At the r²SCAN+rVV10 level, the Cu5Rh (110) surface [P4/mmm] (7.3 Å film) shows an E_surf of 2.18 J/m^2.
At the PBEsol level, the Ca2PN3 (001) surface [Cmce] (16.8 Å film) shows an E_surf of 1.21 J/m^2.
At the r2SCAN level, the InAu2Sr (10-10) surface [P63/mmc] (12.4 Å film) shows an E_surf of 0.87 J/m^2.
According to BEEF-vdW, the (100) surface of NaPdTl2F6 [I4/mmm] (11.9 Å film) (remark: doubtful: it includes the strain energy of another functional's geometry) has an E_surf of 0.36 J/m^2.
At the r2SCAN level, the AlZn2La3 (110) surface [P4/mmm] (10.4 Å film) shows an E_surf of 0.81 J/m^2.
At the r2SCAN level, the ordered In0.5Al0.5As0.25Sb0.75 (11-20) surface [P3m1] (4.4 Å film) shows an E_surf of 0.43 J/m^2.
According to PBEsol, the (11-20) surface of NiPtBi2 [P-3m1] (10.7 Å film) has an E_surf of 0.86 J/m^2.
At the r2SCAN level, the Sn3Ge4C (11-20) surface [P3m1] (4.0 Å film) shows an E_surf of 0.63 J/m^2.
At the HSE06 level, the Li2KF3 (100) surface [I4/mmm] (3.8 Å film) shows an E_surf of 0.40 J/m^2.
At the PET-OMAD-S (machine-learned potential) level, the ordered MgZr0.5Ti0.5 (110) surface [P4mm] (10.5 Å film) shows an E_surf of 1.23 J/m^2.
According to GAM, the orthorhombic silver gallium sulfide (010) surface (4.0 Å film) (remark: doubtful: it includes the strain energy of another functional's geometry) has an E_surf of 0.27 J/m^2.
At the r2SCAN level, the (001) surface of ScAu4 [I4/m] (8.1 Å film) shows an E_surf of 1.45 J/m^2.
According to r2SCAN, the (100) surface of CaRhBi [Pnma] (14.6 Å film) has an E_surf of 0.79 J/m^2.
At the MACE-MPA-0 (machine-learned potential) level, the TiHfSi (010) surface [Pnma] (3.6 Å film) shows an E_surf of 2.07 J/m^2.
At the HSE06 level, the BeNaP (11-20) surface [P63/mmc] (7.3 Å film) shows an E_surf of 0.99 J/m^2.
At the WC level, the GaPt2Ti2Sb (110) surface [I-42d] (4.3 Å film) (remark: doubtful: it includes the strain energy of another functional's geometry) shows an E_surf of 1.80 J/m^2.
At the PBEsol+D3(BJ) level, the (110) surface of MgSnBi2 [I-42d] (11.9 Å film) (remark: doubtful: it includes the strain energy of another functional's geometry) shows an E_surf of 0.60 J/m^2.
According to r2SCAN, the potassium manganese chloride (001) surface [P21/m] (8.0 Å film) (remark: not the ground state) has an E_surf of 0.08 J/m^2.
According to r2SCAN, the (010) surface of Sc6PtCu5 [Cmmm] (13.6 Å film) has an E_surf of 1.44 J/m^2.
According to HSE06, the BiPd4Pt4 (100) surface [I4/mmm] (4.2 Å film) (remark: doubtful: it includes the strain energy of another functional's geometry) has an E_surf of 1.66 J/m^2.
At the r²SCAN+rVV10 level, the ordered In0.5GaAl0.5O3 (001) surface [C2/c] (7.8 Å film) (remark: doubtful: it includes the strain energy of another functional's geometry) shows an E_surf of 1.66 J/m^2.
At the HSE06 level, the Rh2Ir3 (110) surface [I4/mmm] (5.7 Å film) (remark: doubtful: it includes the strain energy of another functional's geometry) shows an E_surf of 3.11 J/m^2.
At the r2SCAN level, the Al4RuMo (010) surface [Cmmm] (8.5 Å film) (remark: doubtful: it includes the strain energy of another functional's geometry) shows an E_surf of 1.00 J/m^2.
According to PET-OMAD-S (machine-learned potential), the CuAg5Au6 (001) surface [Immm] (18.2 Å film) has an E_surf of 1.19 J/m^2.